Calculated properties

According to HSE06, a nearest-neighbor $\mathrm{N_{O}}$–$\mathrm{N_{O}}$ pair in anatase TiO$_{2}$ (remark: a level of N_O–N_O may be missing) has a complex binding energy for Fermi level in the middle of the gap (energy released on pairing) of 2.37 eV, a complex binding energy for Fermi level at the conduction band minimum (energy released on pairing) of -0.07 eV and a complex binding energy for neutral pair from neutral constituents (energy released on pairing) of 1.70 eV.
According to HSE06, Ge on Al's site next to Zr on Al's site in wurtzite AlN (P63mc) (remark: the host may rearrange around Ge_Al–Zr_Al(-2)) has a complex binding energy for Fermi level at the conduction band minimum (energy released on pairing) of 1.28 eV.
According to HSE06, a nearest-neighbor $\mathrm{Ca_{Hf}}$–$\mathrm{Sn_{Hf}}$ pair in baddeleyite-type HfO$_{2}$ (remark: the host may rearrange around Ca_Hf–Sn_Hf(0); the host may rearrange around Ca_Hf(0)) has a complex binding energy for Fermi level at the host's own trapped hole's level (energy released on pairing) of 0.27 eV and a complex binding energy for neutral pair from neutral constituents (energy released on pairing) of 0.32 eV.
At the HSE06 level, a nearest-neighbor $\mathrm{Ti_{Zr}}$–$\mathrm{F_{i}}$ pair in monoclinic ZrO$_{2}$ (remark: Ti_Zr–F_i can rearrange into a lower defect; F_i can rearrange into a lower defect) shows a complex binding energy for $\mathrm{Ti_{Zr}}^{0}$ + $\mathrm{F_{i}}^{-}$ -> ($\mathrm{Ti_{Zr}}$-$\mathrm{F_{i}}$)$^{-}$ (energy released on pairing) of 0.19 eV and a complex binding energy for $\mathrm{Ti_{Zr}}^{-}$ + $\mathrm{F_{i}}^{-}$ -> ($\mathrm{Ti_{Zr}}$-$\mathrm{F_{i}}$)$^{2-}$ (energy released on pairing) of 0.02 eV.